DFT results

[r2SCAN+rVV10 with HSE06 band edges] F4̄3m CdS(100) grown on Fm3̄m NdN(100) (remark: 4f levels left out): valence band offset Ev(CdS) − Ev(NdN) = -1.33 eV, conduction band offset Ec(CdS) − Ec(NdN) = 0.29 eV
[r2SCAN+rVV10] TiN(001) on a ThO₂(110) (fluorite type) substrate (remark: this method failed a lab check: a work of adhesion's change between two substrates): work of separation (WoS) = 1.15 J m-2, min(W_sep, 2γ_metal) = 1.15 J m-2, Young's contact angle = 111 deg
[r2SCAN+rVV10] P6₃/mmc Tc(0001)/C2/c CaGa₄O₇(100) interface: shortest interatomic distance across the interface = 2.11 Å, interfacial dipole = -0.46 eV
[r2SCAN+rVV10] Tl(0001) on a ZrC(001) (rock salt type) substrate: work of separation (WoS) = 1.17 J m-2, min(W_sep, 2γ_metal) = 0.94 J m-2, Young's contact angle = 0 deg, interfacial spacing d = 2.66 Å
[r2SCAN with HSE06 band edges] Hf5Si3 on GaN(000-1) (remark: this method failed its lab check): φBn = -0.03 eV, φBp = 3.18 eV
[r2SCAN+rVV10 with HSE06 band edges] film of Pm3̄m PrMg(100) on I4mm BaSrTi₂O₆(110) [perovskite (100)] (remark: this method failed a lab check: a barrier's change between two metals on one substrate; 4f levels left out): φBn = 0.06 eV, φBp = 3.24 eV
[r2SCAN+rVV10] Pb(111) on a ScN(001) (rock salt type) substrate (remark: this method failed its lab check): work of separation (WoS) = 0.66 J m-2, min(W_sep, 2γ_metal) = 0.66 J m-2, Young's contact angle = 65 deg
[DFT (r2SCAN)] amorphous La1O1.09N0.27 on Si (remark: a learned potential made the glass; this method failed its lab check): insulator density = 5.848 g/cc, ε∞ of the gate dielectric = 4.735
[r2SCAN+rVV10] F-43m BP(100) on Fm-3m K2SnCl6(100): work of interfacial separation = 0.21 J m-2, shortest interatomic distance across the interface = 2.20 Å, interfacial dipole = 1.70 eV
[r2SCAN+rVV10] Pm3̄m LaMg(110)/F4̄3m ZnS(110) interface: shortest interatomic distance across the interface = 2.86 Å, interfacial dipole = -1.16 eV
[r2SCAN+rVV10] P4/mmm Sr₂Nb₅O₉(001)/Fm3̄m NiSi₂(110) interface: work of interfacial separation = 1.28 J m-2, shortest interatomic distance across the interface = 3.04 Å, contact potential difference = -3.12 eV
[HSE06+SOC] GaAs/AlAs0.25P0.75 on GaAs(001): conduction band offset Ec(AlAs₀.₂₅P₀.₇₅) − Ec(GaAs) = -0.247 eV, valence band offset Ev(GaAs) − Ev(AlAs₀.₂₅P₀.₇₅) = 0.813 eV, calculated bandgap of GaAs = 1.304 eV, calculated bandgap of AlAs₀.₂₅P₀.₇₅ = 1.870 eV
[r2SCAN+rVV10] Cmcm Pd₃S(001)/I4/mmm Sr₃Ti₂O₇(001) interface (remark: this method failed a lab check: work of separation): work of interfacial separation = 1.14 J m-2
[r2SCAN+rVV10] P4/mmm TiAl(110)/P3̄m1 SrZn₂P₂(101̄1) interface (remark: this method failed a lab check: work of separation): work of interfacial separation = 1.34 J m-2
[a dielectric-dependent hybrid+SOC] La0.5Y0.5ScO3/Ba0.5Ca0.5TiO3 on La0.5Y0.5ScO3(001): valence band offset Ev(La₀.₅Y₀.₅ScO₃) − Ev(Ba₀.₅Ca₀.₅TiO₃) = -0.269 eV, calculated bandgap of La₀.₅Y₀.₅ScO₃ = 6.313 eV, calculated bandgap of Ba₀.₅Ca₀.₅TiO₃ = 3.293 eV
[a dielectric-dependent hybrid+SOC] KTa0.25Nb0.75O3/LaGaO3 on K0.5Ag0.5NbO3(001) (remark: this method failed a lab check: barrier for electrons): conduction band offset Ec(LaGaO₃) − Ec(KTa₀.₂₅Nb₀.₇₅O₃) = 2.407 eV
[r2SCAN+rVV10 with HSE06 band edges] Im3̄ IrP₃(110) grown on Fm3̄m Li₂Se(110): valence band offset Ev(IrP₃) − Ev(Li₂Se) = 2.43 eV, conduction band offset Ec(IrP₃) − Ec(Li₂Se) = -0.55 eV
[r2SCAN with hybrid band edges] a-P₀.₆Hf₀.₄O₁.₉₇N₀.₂₂ on 4H-SiC (remark: a learned potential made the glass; this method failed a lab check: barrier for electrons): conduction-edge offset (barrier for electrons) = 2.928 eV
[r2SCAN+rVV10 with HSE06 band edges] Pnma Cs2S(101) on P21/c HfO2(10-1): valence band offset Ev(Cs₂S) − Ev(HfO₂) = 1.69 eV, conduction band offset Ec(Cs₂S) − Ec(HfO₂) = -0.75 eV
[r2SCAN+rVV10] R3̄m RbDyS₂(0001)/R3̄c Al₂O₃(0001) interface: work of interfacial separation = 0.48 J m-2, shortest interatomic distance across the interface = 2.48 Å, interfacial dipole = -2.74 eV
[a dielectric-dependent hybrid+SOC] interface of LaAlₓY₁₋ₓO₃ (x = 0.75) with KNbO₃ on SrTiO₃(001) (remark: this method failed a lab check: barrier for electrons): conduction band offset Ec(KNbO₃) − Ec(LaAl₀.₇₅Y₀.₂₅O₃) = -3.413 eV
[r2SCAN+rVV10] Pm3̄m ScRh₃(100)/P3̄m1 La₂O₃(0001) interface: shortest interatomic distance across the interface = 2.09 Å, interfacial dipole = 1.77 eV
[r2SCAN+rVV10] R-3c Al2O3(0001) on monolayer InSe (remark: an idealized interface; this method failed its lab check): clamped-ion inverse interface capacitance = 4.5 m²/F, interface contribution to EOT (frozen ions) = 1.6 Å
[r2SCAN+rVV10] C2/m As₂Te₃(001)/P1̄ In₄Sn₃O₁₂(001) interface: work of interfacial separation = 0.65 J m-2, shortest interatomic distance across the interface = 1.79 Å, interfacial dipole = -0.42 eV
[DFT (r2SCAN)] RuZn₃/AlGaN₂(0001̄) metal-semiconductor junction: specific interfacial energy = 2.48 J m-2
[r2SCAN with HSE06 band edges] MgAg/CdZnTe₂(001) metal-semiconductor junction (remark: this method failed its lab check): φBn = 0.29 eV, φBp = 1.19 eV
[r2SCAN+rVV10] Pm3̄m TbMg(110)/Pm3̄m LaAlO₃(110) interface: shortest interatomic distance across the interface = 2.11 Å, interfacial dipole = 0.84 eV
[r2SCAN+rVV10] I4/mmm Bi₂O₂Te(101)/R3m InSe(0001) interface: work of interfacial separation = 0.28 J m-2, shortest interatomic distance across the interface = 3.39 Å
[HSE06+SOC] interface of In₀.₀₆₂₅Al₀.₃₇₅Ga₀.₅₆₂₅N with AlₓGa₁₋ₓN (x = 0.6875) on GaN(0001): conduction band offset Ec(Al₀.₆₈₇₅Ga₀.₃₁₂₅N) − Ec(In₀.₀₆₂₅Al₀.₃₇₅Ga₀.₅₆₂₅N) = 0.574 eV, calculated bandgap of In₀.₀₆₂₅Al₀.₃₇₅Ga₀.₅₆₂₅N = 3.664 eV, calculated bandgap of Al₀.₆₈₇₅Ga₀.₃₁₂₅N = 4.447 eV
[HSE06 with r2SCAN's spin-orbit shift] WSeTe on MoSeTe: calculated bandgap of MoSeTe = 1.592 eV, calculated bandgap of WSeTe = 1.493 eV
[r2SCAN+rVV10] Fm3̄m Th(100)/Fd3̄m Ge(100) interface: shortest interatomic distance across the interface = 2.87 Å, interfacial dipole = -1.04 eV
[r2SCAN with HSE06 band edges] Pd2B on CdTe(110) (remark: this method failed its lab check): φBn = 0.26 eV, φBp = 0.98 eV